First-principles data

formula	symmetry	method	remark	result	measured
PtGeS	Pca21	r2SCAN	-	volume per atom 17.1 Å³/atom	-
BaBeAsH	P4/nmm	r2SCAN	-	volume per atom 19.3 Å³/atom	-
(Br₂)(Cl₂)(ICl₃)	P1	rev-vdW-DF2	-	ΔEf -0.19 eV/atom	-
PrBeAl₂	Cmcm	r2SCAN	4f levels left out	calculated band gap 0.00 eV	-
Tc₂GaC	P6₃/mmc	r2SCAN	-	volume per atom 12.5 Å³/atom	-
iron phosphate	P1	r²SCAN+U	-	ΔEf -2.16 eV/atom	FePO4 (phase not stated): formation enthalpy -299.6 kcal/mol (298 K)
CaSnSiO₅	C2/c	G0W0 from r²SCAN, before the exciton	-	calculated QP gap Eg (G₀W₀, no e–h interaction) 6.34 eV	-
zinc tetrafluoroborate	P3̄	AFQMC on the volume (against r²SCAN+rVV10)	-	auxiliary-field quantum Monte Carlo correction to the volume 5.3 %	-